Relaxed structures from a DFT study of the reaction NbBr5* + H* → NbBr4* + HBr* on Si-terminated NbSi2(10-12) precovered with 9.8 H per nm²

They can include metastable forms and reference structures, such as a clean host or a free molecule. Learned potentials proposed many of the starting structures, and made any amorphous part.

A slab (H15Nb27Si60), relaxed in rev-vdW-DF2 with the first 45 atoms held:
102
Lattice="14.3393 0 0 -4.658 10.7008 0 0 0 25" pbc="T T F"
Si 10.837 1.617 6
Si 6.56 2.243 6.037
Si -0.275 5.184 6
Si 9.787 5.81 6.037
Si 2.952 8.751 6
Si -1.325 9.377 6.037
Si 13.782 0.504 6.487
Si 2.67 4.071 6.487
Si 5.897 7.638 6.487
Nb 8.364 0.541 6.881
Si 4.105 1.081 6.863
Nb 11.592 4.108 6.881
Si 7.332 4.648 6.863
Nb 0.479 7.674 6.881
Si 10.559 8.215 6.863
Nb 0.284 2.986 7.313
Nb 3.511 6.553 7.313
Nb 6.738 10.12 7.313
Nb 1.702 0.082 7.744
Nb 4.929 3.648 7.744
Nb 8.156 7.215 7.744
Si 9.119 3.031 7.763
Si -1.993 6.598 7.763
Si 1.234 10.165 7.763
Si 12.238 1.901 8.138
Si 1.126 5.468 8.138
Si 4.353 9.035 8.138
Si 6.803 2.023 8.588
Si 2.526 2.649 8.626
Si 10.03 5.59 8.588
Si 5.753 6.216 8.626
Si -1.082 9.157 8.588
Si 8.981 9.783 8.626
Si 9.748 0.911 9.076
Si -1.364 4.478 9.076
Si 1.863 8.045 9.076
Nb 4.331 0.947 9.47
Si 0.071 1.487 9.451
Nb 7.558 4.514 9.47
Si 3.298 5.054 9.451
Nb 10.785 8.081 9.47
Si 6.525 8.621 9.451
Nb 10.589 3.393 9.901
Nb -0.523 6.96 9.901
Nb 2.704 10.526 9.901
Nb 11.997 0.487 10.301
Si 5.084 3.447 10.341
Nb 0.884 4.046 10.309
Si 8.329 7.008 10.325
Nb 4.124 7.626 10.331
Si -2.801 10.558 10.326
Si 8.233 2.265 10.699
Si 11.449 5.868 10.709
Si 0.32 9.405 10.691
Si 4.96 10.2 11.142
Si 2.692 2.385 11.165
Si 12.852 3.054 11.19
Si 5.996 6.015 11.157
Si 1.701 6.601 11.182
Si 9.154 9.555 11.24
Si 8.959 4.851 11.65
Si 5.73 1.354 11.663
Si -2.122 8.408 11.661
Nb 3.532 4.921 12.039
Nb 0.269 1.341 12.095
Si 10.466 1.86 12.15
Si -0.66 5.424 12.103
Nb 6.739 8.478 12.075
Si 2.495 9.055 12.079
Nb 3.383 0.223 12.482
Nb 9.857 7.339 12.489
Nb 6.539 3.844 12.572
Nb 11.214 4.401 12.845
Si 12.152 0.195 12.901
Nb 7.965 0.829 12.892
Nb 0.109 7.959 12.913
Si 1.132 3.716 12.96
Si 3.995 7.307 12.992
Si 7.563 6.311 13.142
Si -3.569 9.843 13.129
Si 4.158 2.694 13.157
H 5.09 5.024 13.159
Si 4.755 9.452 13.427
Si 8.914 3.149 13.528
Si 1.571 5.97 13.596
Si -2.107 6.732 13.616
Si 0.978 10.306 13.575
H 0.396 0.469 13.842
Si 12.757 2.364 13.759
H 6.794 7.584 13.842
H 8.958 6.517 14.039
H -2.131 10.017 13.997
H 3.489 1.542 14.054
H 5.541 2.932 14.07
H 6.983 5.131 14.099
H 10.118 8.709 14.057
H 12.417 3.995 14.222
H 9.075 0.052 14.376
H 6.646 0.427 14.502
H 9.938 3.981 14.451
H 0.844 8.94 14.512
H 12.983 2.101 15.226
